An interstitial N atom in alpha-Al$_2$O$_3$ (R-3c) (charge +1, spin 1, about C1 symmetry) was studied in r²SCAN on HSE06 geometries (remark: a lower, rearranged state exists; the ground state is unsure), where its net spin magnetization summed over all Al sites equals 0.06 electrons, its net spin magnetization summed over all N sites equals 1.11 electrons and its net spin magnetization summed over all O sites equals 0.83 electrons.